Computed values

compound; system; functional; remark; result
substitutional Sn on an Ga site with added H near the amorphous HfO2/amorphous InGa3Zn2O8 interface; z = 1.2 Å into amorphous InGa3Zn2O8, with z = 0 at interface 1; DFT-HSE06; "one site in one model; a metastable level; the glass itself may hold the carrier; includes a wider rearrangement of the stack; its depth differs with its charge; this method missed its lab check"; transition level above valence band of amorphous InGa3Zn2O8 (+1/0) 2.64 eV
substitutional zinc (Zn_Al) near the interface in an amorphous Al2O3-on-InGa3Zn2O8 stack, both layers amorphous; 4-coordinated site (all O) in amorphous Al2O3, 1.5 Å away from interface 1; TASK; "one site in one model; one charge is only metastable; the glass itself may hold the carrier; the same calculation in HSE06 missed its lab check"; transition level above valence band of amorphous InGa3Zn2O8 (0/-1) -0.15 eV